| Compound | Symmetry | System | Functional | Remark | Result | experiment |
|---|---|---|---|---|---|---|
| film of TaS2(0001) on VFeSb(110) | - | - | r2SCAN+rVV10 | - | shortest interatomic distance across the interface 2.16 Å; interface dipole 1.91 eV | - |
| film of WSi2(001) on BaSiO3(001) | - | - | r2SCAN+rVV10 | - | shortest interatomic distance across the interface 1.71 Å; interface dipole 2.70 eV | - |
| SrTiO3(110)/La3TaO7(001) heterostructure | - | - | r2SCAN+rVV10 with HSE06 band edges | - | band offset VBM(SrTiO3) − VBM(La3TaO7) -0.944 eV; band offset CBM(SrTiO3) − CBM(La3TaO7) -2.54 eV | - |
| L21 Fe2TiGa | - | (111) surface | r²SCAN | - | surface energy per unit area 1.9 J m⁻² | - |
| FeIr | Pm-3m | - | r²SCAN | - | ΔH_f -0.2 eV/atom | - |
| Fm-3m Ag(111) on F-43m CdS(111)A, fit 3 | - | - | r2SCAN+rVV10 with HSE06 band edges | this method failed a lab check: a barrier's change between two metals on one substrate | barrier height Φ_Bn 0.639 eV; barrier height Φ_Bp 1.47 eV | Ag on CdS: Schottky barrier for electrons = 0.56 eV (300 K, n-type) |
| film of Li(110) on Fe3Al(100), fit 4 | - | - | r2SCAN+rVV10 | - | work per unit area to separate the interface into two free surfaces 2.27 J m⁻²; shortest interatomic distance across the interface 2.65 Å; work function difference (Li minus Fe3Al) -0.744 eV | - |
| film of Au(111) on ferroelectric orthorhombic ZrO2(100), fit 4 | - | - | r2SCAN+rVV10 | this method failed a lab check: work of separation | work per unit area to separate the interface into two free surfaces 0.679 J m⁻² | - |
| film of InGaAs2(100) [zincblende (110)] on AgCu2PS4(110) | - | - | r2SCAN+rVV10 | - | work per unit area to separate the interface into two free surfaces 0.369 J m⁻²; shortest interatomic distance across the interface 2.51 Å; interface dipole -0.264 eV | - |
| film of Re(0001) on As2SO6(001) | - | - | r2SCAN+rVV10 | this method failed a lab check: work of separation | work per unit area to separate the interface into two free surfaces 1.11 J m⁻² | - |
| film of Co2Si(001) on Gd2BiO2(101) | - | - | r2SCAN+rVV10 | - | work per unit area to separate the interface into two free surfaces 1.75 J m⁻²; shortest interatomic distance across the interface 1.78 Å; work function difference (Co2Si minus Gd2BiO2) 1.11 eV | - |
| TlSbTe2(11-20)/hexagonal MoTe2(0001) heterostructure | - | - | r2SCAN+rVV10 with HSE06 band edges | - | band offset VBM(TlSbTe2) − VBM(MoTe2) 0.535 eV; band offset CBM(TlSbTe2) − CBM(MoTe2) -0.563 eV | - |
| P6/mmm YB2(10-11) on R-3m B13C2(0001) | - | - | r2SCAN+rVV10 | - | work per unit area to separate the interface into two free surfaces 4.53 J m⁻²; shortest interatomic distance across the interface 1.55 Å; work function difference (YB2 minus B13C2) -2.08 eV | - |
| CuInS2(101)/MgAl2C2(10-11) heterostructure | - | - | r2SCAN+rVV10 with HSE06 band edges | - | band offset VBM(CuInS2) − VBM(MgAl2C2) -0.728 eV; band offset CBM(CuInS2) − CBM(MgAl2C2) -2.07 eV | - |
| film of Au(111) on Ba5Ta4O15(0001) | - | - | r2SCAN+rVV10 | this method failed a lab check: work of separation | work per unit area to separate the interface into two free surfaces 0.549 J m⁻² | - |
| GdScO3(100)/RbCaF3(110) heterostructure | - | - | r2SCAN+rVV10 with HSE06 band edges | 4f levels left out | band offset VBM(GdScO3) − VBM(RbCaF3) 3.22 eV; band offset CBM(GdScO3) − CBM(RbCaF3) 0.785 eV | - |
| Fm-3m Cs2TeBr6(111) on Fd-3m Ge(111) | - | - | r2SCAN+rVV10 | - | work per unit area to separate the interface into two free surfaces 0.784 J m⁻²; shortest interatomic distance across the interface 2.39 Å; interface dipole -0.161 eV | - |
| film of Pb(111) on CaZn2P2(0001) | - | - | r2SCAN+rVV10 | this method failed a lab check: work of separation | work per unit area to separate the interface into two free surfaces 0.715 J m⁻² | - |
| Pt3Si electrode on a-HfSiO4 | - | - | r²SCAN | a learned potential made the glass; this method failed a lab check: effective work function on HfO₂ | EWF 5.16 eV | - |
| TiO2(112) [I4_1/amd]/ZrGeTe4(010) heterostructure | - | - | r2SCAN+rVV10 with HSE06 band edges | - | band offset VBM(TiO2) − VBM(ZrGeTe4) -3.30 eV; band offset CBM(TiO2) − CBM(ZrGeTe4) -0.343 eV | - |
| Sb2Se3(100) covered by MoP2(111) | - | - | r2SCAN+rVV10 with HSE06 band edges | this method failed a lab check: a barrier's change between two metals on one substrate | barrier height Φ_Bn 0.768 eV; barrier height Φ_Bp 0.573 eV | - |
| zircon-type HfSiO4(101)–Ni(111) interface | - | - | r2SCAN+rVV10 | - | interface spacing 2.09 Å | - |
| P63/mmc WSe2(0001) on Pnma BaSi2O5(100) | - | - | r2SCAN+rVV10 | - | work per unit area to separate the interface into two free surfaces 0.260 J m⁻²; shortest interatomic distance across the interface 3.45 Å; interface dipole 0.260 eV | - |
| monolayer phosphorene stacked on monolayer ZrNCl | - | - | r2SCAN+rVV10 | - | interlayer binding energy 14.2 meV Å⁻²; interlayer separation 3.48 Å; interface dipole 0.0889 eV | - |
| film of RuAl(110) on CuGaTe2(110) | - | - | r2SCAN+rVV10 | - | shortest interatomic distance across the interface 2.40 Å; interface dipole 0.495 eV | - |
| HfSi2 on a Cd2SeTe(110) substrate | - | - | r2SCAN with HSE06 band edges | this method failed a lab check: a barrier's change between two contacts on one III–V crystal; this method failed a lab check: a barrier's change between two nitrides or other such compounds on Si or Ge | barrier height Φ_Bn -0.0807 eV; barrier height Φ_Bp 1.18 eV | - |
| monolayer Bi2Te3 stacked on monolayer ZrNCl | - | - | r2SCAN+rVV10 | - | interlayer binding energy 12.2 meV Å⁻²; interlayer separation 3.54 Å; interface dipole 0.0801 eV | - |
| film of MgS(100) on ZrOS(100) | - | - | r2SCAN+rVV10 | - | work per unit area to separate the interface into two free surfaces 1.14 J m⁻²; shortest interatomic distance across the interface 1.98 Å; interface dipole 0.388 eV | - |
| film of Ca(111) on RbSmS2(10-14) | - | - | r2SCAN+rVV10 | this method failed a lab check: work of separation | work per unit area to separate the interface into two free surfaces 0.584 J m⁻² | - |
| film of Bi2GeTe4(0001) on SrMg2N2(0001) | - | - | r2SCAN+rVV10 | - | work per unit area to separate the interface into two free surfaces 0.507 J m⁻²; shortest interatomic distance across the interface 2.91 Å; interface dipole 0.823 eV | - |
| Cmcm YGe(001) on P-3m1 Ge2As2Te5(0001) | - | - | r2SCAN+rVV10 | - | shortest interatomic distance across the interface 2.88 Å; interface dipole -1.29 eV | - |
| Au3V on amorphous ZrO2 | - | - | r²SCAN | a learned potential made the glass | work function of the separated electrode 4.55 eV; rigid work of separation 1.19 J m⁻² | - |